tetragonal LaNiSi [I4₁md, no. 109], (110) face, 4.4 Å film by DFT (LDA) -> mean NN distance 2.360 Å, film thickness t from the outermost nuclear positions 3.132 Å, minimum nearest-neighbour distance 2.203 Å
trigonal NbSeTe [P3̄m1, no. 164], two-dimensional crystal, 2 layers by PBE+D3(BJ) -> mean NN distance 2.655 Å, out-of-plane distance between the outermost atoms 9.875 Å, average layer-to-layer distance 6.254 Å
cubic CsKS [F4̄3m, no. 216], (110) face, 8.2 Å film by DFT (PBEsol) -> mean NN distance 3.238 Å, film thickness t from the outermost nuclear positions 5.954 Å, minimum nearest-neighbour distance 3.139 Å
orthorhombic GaAl₂PAs₂ [Imm2, no. 44], (100) face, 8.0 Å film by DFT (PBE) -> mean NN distance 2.394 Å, film thickness t from the outermost nuclear positions 6.571 Å, minimum nearest-neighbour distance 2.339 Å
gold monoselenide (AuSe), (010)-oriented film, about 8 Å thick, with Ag for the outermost Au by DFT (PBEsol) -> mean NN distance 2.485 Å, out-of-plane distance between the outermost atoms 5.992 Å, nearest-neighbour distance from a substitution site to the rest of the slab 2.514 Å
trigonal HgZnSSe [P3m1, no. 156], (112̄0) face, 10.1 Å film by DFT (PBEsol) -> mean NN distance 2.400 Å, film thickness t from the outermost nuclear positions 9.046 Å, minimum nearest-neighbour distance 2.247 Å
wolframite-type ScNbO4 [P2/c], (001) surface, 7.6 Å film by DFT (r2SCAN) -> mean NN distance 1.918 Å, film thickness t from the outermost nuclear positions 6.740 Å, minimum nearest-neighbour distance 1.817 Å
fcc ruthenium, (111) face, 8.7 Å film by DFT (PBEsol) -> mean NN distance 2.579 Å, film thickness t from the outermost nuclear positions 6.384 Å, minimum nearest-neighbour distance 2.579 Å
cubic BAs [F-43m], (110) surface, 5.1 Å film by DFT (PBE) -> mean NN distance 2.051 Å, film thickness t from the outermost nuclear positions 3.792 Å, minimum nearest-neighbour distance 2.037 Å
rock-salt LaSb [Fm-3m], (001) surface, 9.7 Å film by DFT (PBEsol) -> mean NN distance 3.183 Å, film thickness t from the outermost nuclear positions 6.491 Å, minimum nearest-neighbour distance 3.138 Å
alpha-molybdenum monoboride, (110) face, 5.5 Å film by DFT (LDA) -> mean NN distance 2.024 Å, film thickness t from the outermost nuclear positions 4.329 Å, minimum nearest-neighbour distance 1.788 Å
tetragonal Th₃Si₂ [P4/mbm, no. 127], (101) face, 7.3 Å film by DFT (r2SCAN) -> mean NN distance 2.800 Å, film thickness t from the outermost nuclear positions 6.263 Å, minimum nearest-neighbour distance 2.416 Å
orthorhombic SrZn₂Si₂ [Imm2, no. 44], (010) face, 8.9 Å film by DFT (PBE) -> mean NN distance 2.635 Å, film thickness t from the outermost nuclear positions 6.742 Å, minimum nearest-neighbour distance 2.459 Å
W₂Ga₅, (100)-oriented film, about 14 Å thick, with Al for the outermost Ga by DFT (PBEsol) -> mean NN distance 2.635 Å, out-of-plane distance between the outermost atoms 12.81 Å, nearest-neighbour distance from a substitution site to the rest of the slab 2.540 Å
monoclinic HfTeS₂ [P2₁/m, no. 11], two-dimensional crystal, 1 layer by PBE+D3(BJ) -> mean NN distance 2.577 Å, out-of-plane distance between the outermost atoms 6.630 Å
tetragonal yttrium nickel borocarbide (YNi₂B₂C) [I4/mmm, no. 139], (100) face, 5.3 Å film by DFT (PBEsol) -> mean NN distance 1.819 Å, film thickness t from the outermost nuclear positions 3.707 Å, minimum nearest-neighbour distance 1.451 Å
In [I4/mmm], (001) surface, 13.7 Å film by DFT (PBE) -> mean NN distance 3.340 Å, film thickness t from the outermost nuclear positions 11.56 Å, minimum nearest-neighbour distance 3.326 Å
hexagonal CaAgAs [P6₃/mmc, no. 194], (112̄0) face, 11.1 Å film by DFT (r2SCAN) -> mean NN distance 2.715 Å, film thickness t from the outermost nuclear positions 9.263 Å, minimum nearest-neighbour distance 2.526 Å
ScHfSi [P63/mmc], (10-10) surface, 16.1 Å film by DFT (PBEsol) -> mean NN distance 2.748 Å, film thickness t from the outermost nuclear positions 15.29 Å, minimum nearest-neighbour distance 2.636 Å
trigonal Zn₂PI [P3m1, no. 156], (112̄0) face, 6.1 Å film by DFT (PBEsol) -> mean NN distance 2.357 Å, film thickness t from the outermost nuclear positions 4.440 Å, minimum nearest-neighbour distance 2.227 Å
BiSb3Te6 [Pm], sheet, 2 layers by PBE+D3(BJ) -> mean NN distance 3.025 Å, out-of-plane distance between the outermost atoms 17.53 Å, average layer-to-layer distance 10.08 Å
RuTiO4 [Cmmm], (010) surface, 13.3 Å film by DFT (PBE) -> mean NN distance 1.920 Å, film thickness t from the outermost nuclear positions 12.65 Å, minimum nearest-neighbour distance 1.809 Å
trigonal Mg₂Zn₂S₃Se [P3m1, no. 156], (112̄0) face, 5.9 Å film by DFT (PBEsol) -> mean NN distance 2.332 Å, film thickness t from the outermost nuclear positions 4.361 Å, minimum nearest-neighbour distance 2.238 Å
trigonal Cu₂InGaO₄ [P3̄m1, no. 164], (101̄0) face, 13.6 Å film by DFT (PBEsol) -> mean NN distance 1.889 Å, film thickness t from the outermost nuclear positions 13.22 Å, minimum nearest-neighbour distance 1.818 Å